r2SCAN+SOC run on HfAuAl (P31m), neutral He interstitial, 27-atom cell, from the pure elements (remark: doubtful: it includes the strain energy of another functional's geometry) finished: E_f = 2.7 eV
r2SCAN+SOC run on intermetallic Ti2NbRh3 (P4/mmm), neutral Rh on the Ti site, 24-atom supercell, referenced to the pure elements (remark: doubtful: it includes the strain energy of another functional's geometry) finished: E_f = 1.1 eV
MS-PBEl run on intermetallic Hf2Ir5Pt (Pbam), neutral Ir vacancy (site 1 of 3), 32-atom supercell, referenced to the pure elements (remark: doubtful: it includes the strain energy of another functional's geometry) finished: E_f = 3.1 eV
LDA run on Mn2FeGe3 (manganese iron germanide) (Cmmm), neutral Ge on the Fe site, 36-atom supercell, referenced to the pure elements (remark: doubtful: it includes the strain energy of another functional's geometry) finished: E_f = 1.8 eV
optPBE-vdW run on intermetallic Ag12Zn3Ga (P4/mmm), neutral Zn on the Ag site (site 3 of 5), 32-atom supercell, referenced to the pure elements (remark: doubtful: it includes the strain energy of another functional's geometry) finished: E_f = -0.1 eV
r2SCAN+SOC run on SrYPt2Ga2 (C2/m), neutral Pt vacancy, 24-atom cell, from the pure elements (remark: doubtful: it includes the strain energy of another functional's geometry) finished: E_f = 2.6 eV
HSE06 run on CeAl2Ge2 (P-3m1), neutral Ce vacancy, 30-atom cell, from the pure elements (remark: doubtful: it includes the strain energy of another functional's geometry) finished: E_f = 1.1 eV
r2SCAN run on intermetallic Ba2SrIn (P4mm), neutral interstitial C, 32-atom supercell, referenced to the pure elements finished: E_f = 0.8 eV
SevenNet-l3i5 (machine-learned potential) run on VPtS4 (vanadium platinum sulfide) (C2/m), neutral Pt vacancy, 36-atom supercell, referenced to the pure elements (remark: doubtful: it includes the strain energy of another functional's geometry) finished: E_f = 2.4 eV
r2SCAN+rVV10 run on intermetallic CoNi2Cu5 (Pm), neutral Ni on the Co site, 32-atom supercell, referenced to the pure elements (remark: doubtful: it includes the strain energy of another functional's geometry) finished: E_f = -0.1 eV
r2SCAN+rVV10 run on VMo2TaS8 (vanadium molybdenum tantalum sulfide) (Imm2), neutral S vacancy (site 3 of 4), 24-atom supercell, referenced to the pure elements (remark: doubtful: it includes the strain energy of another functional's geometry) finished: E_f = 3.5 eV
r2SCAN+D3(BJ) run on BaInVF6 (barium indium vanadium fluoride) (P3m1), neutral interstitial He, 27-atom supercell, referenced to the pure elements finished: E_f = 0.8 eV
r2SCAN+D4 run on La3SeO3 (R-3), neutral O vacancy, 28-atom supercell, referenced to the pure elements finished: E_f = 6.7 eV
HSE06 run on Sc3Ga3Al2N8 (P-4), neutral Li interstitial, 32-atom cell, from the pure elements (remark: doubtful: it includes the strain energy of another functional's geometry) finished: E_f = 1.7 eV
PBEsol run on Cd4HgZnTe6 (cadmium mercury zinc telluride) (R3), neutral Hg on the Te site (next to 3 Cd and 1 Zn), 24-atom supercell, referenced to the pure elements finished: E_f = 2.3 eV
optB88-vdW run on intermetallic V11Fe (C2/m), neutral vanadium vacancy (site 1 of 5), iron-rich, 24 atoms/cell (remark: doubtful: it includes the strain energy of another functional's geometry) finished: E_f = 2.1 eV
r2SCAN run on nickel cobalt sulfide (Fd-3m), neutral Ni vacancy, 28-atom supercell, referenced to the pure elements finished: E_f = 1.8 eV
PBEsol run on W2MoGe3Si3 (Cm), neutral Si vacancy (next to 3 Ge, 2 Mo, 2 Si and 3 W), 27-atom supercell, referenced to the pure elements finished: E_f = 2.5 eV
PET-OMat-S (machine-learned potential) run on MoCo3 (I4/mmm), neutral Co-on-Mo antisite, 32-atom cell, Mo-rich finished: E_f = 0.6 eV
OFR2 run on RhGaSb (rhodium gallium antimonide) (F-43m), neutral Ga on the Sb site, 24-atom supercell, referenced to the pure elements (remark: doubtful: it includes the strain energy of another functional's geometry) finished: E_f = 0.2 eV
PBEsol run on Ta5W4Pd (P4/mmm), neutral W vacancy (8-fold site), 40-atom cell, from the pure elements finished: E_f = 3.3 eV
r2SCAN-L run on CaMg6VO8 (P4/mmm), neutral Mg vacancy (site 3 of 3), 32-atom cell, from the pure elements (remark: doubtful: it includes the strain energy of another functional's geometry) finished: E_f = 2.7 eV
HSE06 run on Ba2PbB6O12 (R-3), neutral native Pb interstitial, 42-atom supercell, referenced to the pure elements finished: E_f = 2.7 eV
HSE06 run on YAgS2 (yttrium silver sulfide) (P3m1), neutral S on the Ag site, 36-atom supercell, referenced to the pure elements (remark: doubtful: it includes the strain energy of another functional's geometry) finished: E_f = 2.2 eV